Simulation summary

We ran LDA on the (100) surface of Zr4Zn2S in C2/m (13.3 Å film) and found that its electronic DOS in a window of about ±0.2 eV centered on the Fermi energy is 1.182 states/eV per atom.
We ran PET-OMat-S (machine-learned potential) on Mg2ZnCdS3Se in P4/mmm and found that its average volume per atom is 19.3 Å³/atom.